Calculated properties

Ba2CaNbO6 (space group C2/m), -1.5% uniaxial strain along [100] / PET-MAD-S 1.6 (machine-learned potential) / energy relative to the unstrained structure 1.569 meV/atom / tension-positive uniaxial stress -2.181 GPa
ordered Si0.5Ge0.5 (space group P-4m2), +2% strain applied along the [100] axis / LDA / energy relative to the unstrained structure 3.706 meV/atom / tension-positive uniaxial stress 2.800 GPa
Sc2ZrN3 (space group Immm), -1.5% strain applied along the [010] axis / SevenNet-l3i5 (machine-learned potential) / energy relative to the unstrained structure 3.328 meV/atom / tension-positive uniaxial stress -6.208 GPa
Mg3BN3 (space group P63/mmc), +3% uniaxial strain along [1-100], other dimensions held / PET-OMat-S (machine-learned potential) / energy relative to the unstrained structure 5.090 meV/atom / tension-positive uniaxial stress 4.274 GPa